Simulation summary

With PBEsol, we obtain for AuIn5 [P4/mmm] a density of electronic states g(E) within roughly 0.2 eV on either side of the Fermi level of 0.468 states/eV per atom.
Calculations on TaPt2Ag [P4/mmm] (fixed HfPt2Ag cell) with HSE06 yield a density of electronic states g(E) within roughly 0.2 eV on either side of the Fermi level of 0.536 states/eV per atom and an average v_F of 4.837 10⁵ m/s.
With LAK, we obtain for MnP-type PdSi [Pnma] (-1.2% uniaxial strain along [001]) a density of electronic states g(E) within roughly 0.2 eV on either side of the Fermi level of 0.265 states/eV per atom.
Calculations on Mg2Ga [P4/nmm] (on the lattice of Mg2Si) with HSE12s yield a density of electronic states g(E) within roughly 0.2 eV on either side of the Fermi level of 0.350 states/eV per atom.
With r²SCAN+D3(BJ), we obtain for AgCu6In [P-6m2] a density of electronic states g(E) within roughly 0.2 eV on either side of the Fermi level of 0.222 states/eV per atom.
Calculations on V6Pd2CuAu [Amm2] (under uniaxial strain of -2% in the [001] direction) with HSE06 yield a density of electronic states g(E) within roughly 0.2 eV on either side of the Fermi level of 0.543 states/eV per atom, a strain energy per atom of 1.722 meV/atom and an axial stress under uniaxial loading (tensile positive) of -1.962 GPa.
With LDA, we obtain for FeCuP [P4/nmm] a density of electronic states g(E) within roughly 0.2 eV on either side of the Fermi level of 0.459 states/eV per atom.
With LDA, we obtain for PtGaGe [F-43m] a density of electronic states g(E) within roughly 0.2 eV on either side of the Fermi level of 0.325 states/eV per atom, an average v_F of 9.318 10⁵ m/s, a G_VRH of 26.19 GPa, an aggregate Young's modulus Y (VRH) of 74.03 GPa, an elastic stiffness coefficient c11 of 169.7 GPa and an elastic stiffness coefficient c12 of 128.5 GPa.
With r²SCAN+SOC, we obtain for WHfSi2 [P2_1/m] a density of electronic states g(E) within roughly 0.2 eV on either side of the Fermi level of 0.279 states/eV per atom.
Calculations on Zr3S4Te2 [P-3m1] (at 3 GPa) with TPSS yield a density of electronic states g(E) within roughly 0.2 eV on either side of the Fermi level of 0.254 states/eV per atom.
Calculations on InGeTe2 [R-3m] with HSE06 yield a density of electronic states g(E) within roughly 0.2 eV on either side of the Fermi level of 0.356 states/eV per atom and an average v_F of 8.501 10⁵ m/s.
Calculations on AlB2-type HfB2 with rev-vdW-DF2 yield a density of electronic states g(E) within roughly 0.2 eV on either side of the Fermi level of 0.095 states/eV per atom.
Calculations on LiNi2P2 [I4/mmm] (+4.5% biaxial strain in the (001) plane, other dimensions held) with SG4 yield a density of electronic states g(E) within roughly 0.2 eV on either side of the Fermi level of 0.534 states/eV per atom, a strain energy per atom of 39.78 meV/atom and a mean in-plane stress σ_∥ (positive = tensile) of 10.32 GPa.
With HSE06, we obtain for Ca2AuAg [P4/mmm] a density of electronic states g(E) within roughly 0.2 eV on either side of the Fermi level of 0.586 states/eV per atom and an average v_F of 7.370 10⁵ m/s.
With BLYP, we obtain for TiAsH [F-43m] a density of electronic states g(E) within roughly 0.2 eV on either side of the Fermi level of 0.773 states/eV per atom and an average v_F of 1.859 10⁵ m/s.
Calculations on Pd2Cu2InSn [I4mm] (-0.8% (110) biaxial strain) with r²SCAN+rVV10 yield a density of electronic states g(E) within roughly 0.2 eV on either side of the Fermi level of 0.395 states/eV per atom, a strain energy per atom of 1.474 meV/atom and a mean in-plane stress σ_∥ (positive = tensile) of -1.641 GPa.
Calculations on ScSbFe2O6 [R3] with PBEsol (remark: not the ground state) yield a density of electronic states g(E) within roughly 0.2 eV on either side of the Fermi level of 0.569 states/eV per atom, a spin polarization near the Fermi level of -99.17 % and a largest atomic spin magnetic moment of 3.496 μB.
With AM05, we obtain for TaTi2W3C3 [P3m1] a density of electronic states g(E) within roughly 0.2 eV on either side of the Fermi level of 0.442 states/eV per atom.
With r²SCAN-L, we obtain for CoNiCuSn2 [P3m1] a density of electronic states g(E) within roughly 0.2 eV on either side of the Fermi level of 0.590 states/eV per atom.
Calculations on SrTaIr2Al [I-4m2] with r2SCAN yield a density of electronic states g(E) within roughly 0.2 eV on either side of the Fermi level of 0.675 states/eV per atom, an unscreened plasma energy averaged over polarisation directions of 3.345 eV, a ħω_p,ab of 3.418 eV, a Drude ħω_p (c-axis component) of 3.193 eV, a ⟨ρλ⟩ (orientational average) of 16.92 10⁻¹⁶ Ω m² and a ρ_0λ within the basal plane of 16.10 10⁻¹⁶ Ω m².
With PBEsol, we obtain for ZrIr2Ga [I4/mmm] a density of electronic states g(E) within roughly 0.2 eV on either side of the Fermi level of 0.258 states/eV per atom, an average v_F of 8.067 10⁵ m/s, a G_VRH of 80.65 GPa, an aggregate Young's modulus Y (VRH) of 216.7 GPa, an elastic stiffness coefficient c11 of 284.9 GPa and an elastic stiffness coefficient c12 of 207.0 GPa.
Calculations on Sn2Si2CGe3 [Amm2] (at a pressure of 6 GPa) with PBEsol yield a density of electronic states g(E) within roughly 0.2 eV on either side of the Fermi level of 0.170 states/eV per atom.
Calculations on BaPt3 [R-3m] with r2SCAN (remark: doubtful) yield a density of electronic states g(E) within roughly 0.2 eV on either side of the Fermi level of 0.518 states/eV per atom and an average v_F of 6.094 10⁵ m/s.
With BLYP, we obtain for NaIrF6 [R-3] a density of electronic states g(E) within roughly 0.2 eV on either side of the Fermi level of 0.939 states/eV per atom, a spin polarization near the Fermi level of -100 % and a largest atomic spin magnetic moment of 1.190 μB.